When a Zn atom (bonded to 4 O; 3.36 Å from the defect) at an O vacancy holding one H (charge -1; as H on metal; the missing O was bonded to 4 Zn; nearest metals Zn at 1.6 Å, Zn at 1.7 Å, Zn at 1.7 Å, Zn at 2.2 Å and Zn at 3.5 Å) in a-Ga-Zn-O (cation ratio Ga:Zn = 1:5) is calculated with r²SCAN (remark: not checked against measurements; a learned potential made the glass; metals trap two of the electrons, and in HSE06 such forms are almost never as stable as charge +1; without the cell's charged background, about 0.2 eV higher per unit of positive charge; with the core hole its sign may differ), the initial-state Zn 1s binding-energy shift (relative to its element's mean in the defect-free film) is -0.14 eV and the initial-state Zn 1s binding-energy shift (relative to the same atom without the defect) is -0.11 eV.

When a Zn atom (with a share of the trapped electrons; neighbours O at 1.89 and 2.01 Å; nearest metal Ga at 2.32 Å; 2.31 Å from the defect) at interstitial H (charge -1; as a hydroxyl; nearest metals Zn at 2.3 Å, Zn at 2.4 Å, Ga at 2.6 Å, Zn at 2.9 Å and Ga at 2.9 Å) in a-Ga-Zn-O (cation ratio Ga:Zn = 1:1) is calculated with r²SCAN (remark: not checked against measurements; a learned potential made the glass; metals trap two of the electrons; includes a lasting rearrangement of the glass; without the cell's charged background, about 0.2 eV higher per unit of positive charge; with the core hole its sign may differ), the initial-state Zn 1s binding-energy shift (relative to its element's mean in the defect-free film) is 1.20 eV and the initial-state Zn 1s binding-energy shift (relative to the same atom without the defect) is 0.96 eV.

We ran r²SCAN on a Zn atom (bonded to 4 O and 1 H; to 4 O without the defect; 1.87 Å from the defect) at an O vacancy holding two H (charge +2; as one H on metal and a hydroxyl; the missing O was bonded to 2 Ga and 1 Zn; nearest metals Ga at 1.8 Å, Zn at 1.9 Å, Ga at 2.8 Å, Ga at 3.2 Å and In at 3.5 Å) in amorphous oxide with a metal composition of In:Ga:Zn = 10:1:1 (remark: not checked against measurements; a learned potential made the glass; without the cell's charged background, about 0.2 eV higher per unit of positive charge; with the core hole its sign may differ) and found that its initial-state Zn 1s binding-energy shift (relative to its element's mean in the defect-free film) is 0.68 eV and its initial-state Zn 1s binding-energy shift (relative to the same atom without the defect) is 0.62 eV.

We ran r²SCAN on a Zn atom (bonded to 4 O; 2.28 Å from the defect) at interstitial H (charge -1; as a hydroxyl; nearest metals Zn at 2.3 Å, In at 2.5 Å, Zn at 2.5 Å, In at 2.7 Å and In at 3.0 Å) in amorphous oxide with a metal composition of In:Ga:Zn = 3:1:1 (remark: not checked against measurements; a learned potential made the glass; metals trap two of the electrons, and in HSE06 such forms are almost never as stable as charge +1; without the cell's charged background, about 0.2 eV higher per unit of positive charge; with the core hole its sign may differ) and found that its initial-state Zn 1s binding-energy shift (relative to its element's mean in the defect-free film) is 0.08 eV and its initial-state Zn 1s binding-energy shift (relative to the same atom without the defect) is 0.10 eV.